Computed values

| compound | symmetry | case | theory | remark | result |
|---|---|---|---|---|---|
| V4MnAl | P4/mmm | Nb substituting for V (next to 4 Al, 1 Mn and 9 V), 1 in 16 | r²SCAN | - | electronic density of states near the Fermi level (within about 0.4 eV) 1.002 states/eV per atom |
| BiSb<sub>3</sub>Se<sub>4</sub>Te<sub>2</sub> | - | two-dimensional crystal | HSE06 | - | IP 5.99 eV |
| BaAl4Se7 | Pc | - | DD-r2SCANH | - | calculated width of the largest electronic gap close to E<sub>F</sub> 4.054 eV; calculated HOMO-LUMO gap 4.054 eV |
| Hf<sub>3</sub>NSi (110) surface | Cmcm, No. 63 | slab thickness = 6.4 Å | r²SCAN | - | work function 3.55 eV |
| Ca<sub>4</sub>Po<sub>3</sub>Te | Pm-3m, No. 221 | - | PBEsol | doubtful | direction-averaged optical dielectric constant 7.683; directionally averaged long-wavelength refractive index 2.772 |
| D023 Ag<sub>3</sub>Mg (100) surface | - | slab thickness = 8.1 Å | PBEsol | - | surface formation energy 1.13 J/m² |
| CuLa<sub>3</sub> (100) surface | Imm2, No. 44 | slab thickness = 7.2 Å | r²SCAN | - | work function 2.86 eV |
| CdK<sub>2</sub>S<sub>4</sub>Sn | I-4, No. 82 | - | PBEsol | - | heat of formation -0.87 eV atom⁻¹ |
| Ca<sub>2</sub>I<sub>6</sub>Mn | P-31m, No. 162 | - | rVV10 | - | total magnetic moment per atom 0.56 μ_B/atom |
| ordered Cd<sub>0.75</sub>Zn<sub>0.25</sub>S | R3m, No. 160 | neutral Zn interstitial (Zn<sub>i</sub>), 32 atoms per supercell | r²SCAN | - | total magnetization of the cell 0.000 Bohr magnetons; largest local magnetic moment (spin contribution) 0.000 Bohr magnetons |
| CaAuF4 | I4/mcm | neutral Ca-on-Au antisite, 24-atom cell | MVS | doubtful: the average over energy may be far from the value at the Fermi level itself, and can even change the other way | electronic density of states near the Fermi level (within about 0.4 eV) 0.334 states/eV per atom |
| KNaNbO<sub>5</sub>Sm | P4/nmm, No. 129 | neutral Na vacancy defect (Vac<sub>Na</sub>), vs. pure elements, 36 atoms/cell | MACE-MPA-0 (machine-learned potential) | - | E<sub>f</sub> 2.60 eV |
| CaCo<sub>2</sub>GeSi | I4mm, No. 107 | - | PET-OMat-S (machine-learned potential) | - | modulus of rigidity (Hill average) 66.36 GPa; Hill-averaged Young's modulus 163.0 GPa; elastic stiffness coefficient c<sub>11</sub> 190.7 GPa; elastic stiffness coefficient c<sub>12</sub> 61.64 GPa; elastic stiffness coefficient c<sub>13</sub> 62.18 GPa; elastic stiffness coefficient c<sub>33</sub> 151.4 GPa |
| ordered AlTa<sub>0.5</sub>Nb<sub>0.5</sub>O<sub>4</sub> | Cm, No. 8 | neutral Al vacancy defect (Vac<sub>Al</sub>) (site 1 of 2), 36 atoms per supercell | r2SCAN+rVV10 | - | calculated width of the largest electronic gap close to E<sub>F</sub> 2.988 eV; calculated HOMO-LUMO gap 0.698 eV |
| EuGa (001) surface | C2/m, No. 12 | slab thickness = 10.5 Å | HISS | - | total magnetic moment per atom 3.58 μ_B/atom |
| HfSe<sub>2</sub>TaTe<sub>4</sub>Zr | Cm, No. 8 | - | r2SCAN+D3(BJ) | - | V/N 27.8 A^3/atom |
| Co<sub>2</sub>Fe<sub>7</sub>HfZr<sub>2</sub> | C2, No. 5 | - | PBEsol | - | V/N 12.8 A^3/atom |
| CuPd<sub>2</sub>Sn | P4/mmm, No. 123 | neutral Pd-on-Sn antisite (Pd<sub>Sn</sub>), vs. pure elements, 32 atoms/cell | r²SCAN | - | E<sub>f</sub> 0.24 eV |
| Ge<sub>7</sub>Sn<sub>5</sub> | P-4m2, No. 115 | P replacing Ge (P<sub>Ge</sub>) (site 4 of 4), substitution level 1/14 | r²SCAN | - | unit-cell edge length a 4.291 Å; unit-cell parameter c 18.14 Å; average distance from the dopant site to its 4 nearest neighbors 2.624 Å; volumetric strain based on volume per atom 0.088 % |
| PdPt<sub>14</sub>W | P4/mmm, No. 123 | - | LDA (VWN) | - | electronic density of states near the Fermi level (within about 0.4 eV) 1.224 states/eV per atom |
| CHf<sub>2</sub>Zn (10-10) surface | P6<sub>3</sub>/mmc, No. 194 | slab thickness = 5.6 Å | PBEsol | - | work function 3.84 eV |
| Ba4Zr3O10 | I4/mmm | P substituting for O (site 3 of 4), 1 in 20 | DD-RSH-CAM | doubtful: the run may have ended in a false, metastable or unconverged electronic or spin state | calculated width of the largest electronic gap close to E<sub>F</sub> 2.060 eV; calculated HOMO-LUMO gap 0.000 eV |
| ordered LaAs<sub>0.5</sub>Sb<sub>0.5</sub> (11-20) surface | P6<sub>3</sub>/mmc, No. 194 | slab thickness = 8.8 Å | HSE06 | - | electron affinity 3.13 eV |
| ordered Zr<sub>1.5</sub>Ti<sub>1.5</sub>TaSi<sub>4</sub> | Pm, No. 6 | neutral Zr vacancy defect (Vac<sub>Zr</sub>) (site 1 of 3), 32 atoms per supercell | HSE06 | - | electronic density of states near the Fermi level (within about 0.4 eV) 0.325 states/eV per atom |
| In7GaSe7S | Pm | neutral O interstitial, 32-atom cell, from the pure elements | r²SCAN | doubtful: it includes the strain energy of another functional's geometry | E<sub>f</sub> -2.23 eV |
| CaYCu2Ge2 | P-3m1 | - | r²SCAN | - | unit-cell edge length a 4.151 Å; unit-cell parameter c 7.990 Å |
| WMo2Se6 | Cm | - | r2SCAN+D3(BJ) | - | V/N 20.5 A^3/atom |
| In<sub>2</sub>Sn<sub>5</sub> | Immm, No. 71 | - | r²SCAN | - | electronic density of states near the Fermi level (within about 0.2 eV) 0.451 states/eV per atom |
| AgAl5 | P4/mmm | neutral H interstitial, 24-atom cell | r²SCAN | - | greatest distance moved by any host atom 0.117 Å |
| AlFeRu<sub>2</sub> | R-3m, No. 166 | - | MS-B86bl | - | electronic density of states near the Fermi level (within about 0.4 eV) 0.595 states/eV per atom; largest local magnetic moment (spin contribution) 2.838 Bohr magnetons |
| BO<sub>3</sub>Yb | R-3c, No. 167 | Ga replacing B (Ga<sub>B</sub>), substitution level 1/8 | HSE06 | doubtful: it includes the strain energy of another functional's geometry | ΔE<sub>sub</sub> 3.25 eV |
| ordered Cd<sub>0.5</sub>Hg<sub>0.5</sub>S<sub>0.25</sub>Te<sub>0.75</sub> | Cm, No. 8 | - | PBEsol | - | B<sub>0</sub> 44 GPa |